According to DFT (PBEsol), Al12Mo (Im-3) (strained +1.5% in shear between [110] and [001]) has a mean nearest-neighbour (NN) spacing of 2.715 Å, a shortest Mo–X distance (X in the first shell) of 2.706 Å and a maximum first-shell bond length around molybdenum of 2.726 Å.
At the DFT (PBEsol) level, Ge2HfO8Ti (C2/m) (lattice parameters set to HfZr2TiO8 values) shows a mean nearest-neighbour (NN) spacing of 2.019 Å and an average Ge-site bond length (6 nearest neighbors) of 2.029 Å.
According to DFT (PBEsol), AlGaIn4Lu4N10 (Pm) (lattice parameters set to Sc4In4AlGaN10 values) has a mean nearest-neighbour (NN) spacing of 2.218 Å and an average Lu-site bond length (6 nearest neighbors) of 2.262 Å.
At the DFT (PBEsol) level, Hg3Pb2SeTe4 (Imm2) (strained +2.4% in shear between [001] and [100]) shows a mean nearest-neighbour (NN) spacing of 2.809 Å, a shortest Te–X distance (X in the first shell) of 2.787 Å and a maximum first-shell bond length around tellurium of 3.373 Å.
According to DFT (PBE), GaAuS3 (C2/c) (on the lattice of InAuS3) has a mean nearest-neighbour (NN) spacing of 2.405 Å and an average Ga-site bond length (6 nearest neighbors) of 2.678 Å.
At the DFT (PBEsol) level, Fe5Mn (P2/m) ((010) biaxial strain, ε_∥ = +1%, ε_⊥ = 0) shows a mean nearest-neighbour (NN) spacing of 2.418 Å, a shortest Mn–X distance (X in the first shell) of 2.418 Å and a maximum first-shell bond length around manganese of 2.428 Å.
At the rev-vdW-DF2 level, SnMoSe4 (P2/m) (on the lattice of SnMoS4) shows a mean nearest-neighbour (NN) spacing of 2.543 Å and an average Se-site bond length (3 nearest neighbors) of 2.613 Å.
According to DFT (PBEsol), NiCo2Se4 (Fd-3m) (on the lattice of NiCo2S4) has a mean nearest-neighbour (NN) spacing of 2.145 Å and an average Se-site bond length (4 nearest neighbors) of 2.202 Å.
According to DFT (PBE), CaMoO8SrW (I-4) ((001) biaxial strain, ε_∥ = +3%, ε_⊥ = 0) has a mean nearest-neighbour (NN) spacing of 1.929 Å, a shortest Sr–X distance (X in the first shell) of 2.600 Å and a maximum first-shell bond length around strontium of 2.729 Å.
At the DFT (PBE) level, a freestanding sheet of GaInSe3 (-1% in-plane uniaxial strain perpendicular to the shortest lattice vector) shows a mean nearest-neighbour (NN) spacing of 2.518 Å, a separation of the outermost nuclei along the surface normal of 6.552 Å, a shortest Ga–X distance (X in the first shell) of 2.359 Å, a maximum first-shell bond length around gallium of 2.545 Å and an in-plane lateral strain of 0.354 %.
According to r2SCAN meta-GGA, BaLaCuBO5 (P4bm) (+4.5% shear strain between [001] and [100]) has a mean nearest-neighbour (NN) spacing of 1.850 Å, a shortest O–X distance (X in the first shell) of 1.381 Å and a maximum first-shell bond length around oxygen of 1.985 Å.
According to DFT (PBE), Rb4S4V (P-43m) ((110) biaxial strain, ε_∥ = +2%, ε_⊥ = 0) has a mean nearest-neighbour (NN) spacing of 2.739 Å, a shortest V–X distance (X in the first shell) of 2.253 Å and a maximum first-shell bond length around vanadium of 2.253 Å.
At the DFT (PBEsol) level, MnFe2Si (Fm-3m) (+2% uniaxial strain along [111], other dimensions held) shows a mean nearest-neighbour (NN) spacing of 2.395 Å, a shortest Si–X distance (X in the first shell) of 2.394 Å and a maximum first-shell bond length around silicon of 2.444 Å.
According to DFT (PBEsol), full-Heusler Co2ZrGa (Fm-3m) has a mean nearest-neighbour (NN) spacing of 2.589 Å, a unit-cell parameter a of 5.978 Å and an average Zr-site bond length (8 nearest neighbors) of 2.589 Å.
According to r2SCAN meta-GGA, a freestanding sheet of tantalum iridium tetratelluride (biaxial strain ε_∥ = +0.5%) has a mean nearest-neighbour (NN) spacing of 2.700 Å, a separation of the outermost nuclei along the surface normal of 3.976 Å, a shortest Te–X distance (X in the first shell) of 2.647 Å and a maximum first-shell bond length around tellurium of 2.905 Å.
According to PBE+D3(BJ), IMg2P (R3m) (lattice parameters set to Mg2PBr values) has a mean nearest-neighbour (NN) spacing of 2.494 Å and an average I-site bond length (3 nearest neighbors) of 2.831 Å.
At the DFT (PBE) level, CdO6Sn2Zn (R3) (strained +1.5% in shear between [11-20] and [0001]) shows a mean nearest-neighbour (NN) spacing of 2.086 Å, a shortest O–X distance (X in the first shell) of 2.060 Å and a maximum first-shell bond length around oxygen of 2.403 Å.
According to DFT (PBE), AlIn3NSb3 (Pmm2) ((001) biaxial strain, ε_∥ = +1%, ε_⊥ = 0) has a mean nearest-neighbour (NN) spacing of 2.604 Å, a shortest In–X distance (X in the first shell) of 2.381 Å and a maximum first-shell bond length around indium of 2.845 Å.
At the DFT (PBEsol) level, a freestanding sheet of copper aluminum telluride (+1.5% in-plane uniaxial strain perpendicular to the shortest lattice vector) shows a mean nearest-neighbour (NN) spacing of 2.651 Å, a separation of the outermost nuclei along the surface normal of 3.405 Å, a shortest Al–X distance (X in the first shell) of 2.650 Å, a maximum first-shell bond length around aluminum of 2.881 Å and an in-plane lateral strain of 0.004 %.
According to DFT (PBEsol), BrGeI2K (P4/mmm) (lattice parameters set to KCdI2Br values) has a mean nearest-neighbour (NN) spacing of 3.057 Å and an average Ge-site bond length (6 nearest neighbors) of 2.860 Å.
At the DFT (PBE) level, rock-salt AgCl (Fm-3m) (-3% biaxial strain in the (111) plane, other dimensions held) shows a mean nearest-neighbour (NN) spacing of 2.747 Å, a shortest Ag–X distance (X in the first shell) of 2.747 Å and a maximum first-shell bond length around silver of 2.747 Å.
According to PBE+D3(BJ), Al3B4InN8 (Pmm2) (lattice parameters set to GaAl3B4N8 values) has a mean nearest-neighbour (NN) spacing of 1.567 Å and an average In-site bond length (3 nearest neighbors) of 1.869 Å.
At the DFT (PBEsol) level, AlGa2P2Sb (P3m1) (lattice parameters set to Ga2AlP2As values) shows a mean nearest-neighbour (NN) spacing of 2.338 Å and an average Sb-site bond length (4 nearest neighbors) of 2.509 Å.
According to r2SCAN meta-GGA, AlCoNi (F-43m) (lattice parameters set to CoCuAl values) has a mean nearest-neighbour (NN) spacing of 2.399 Å and an average Ni-site bond length (8 nearest neighbors) of 2.399 Å.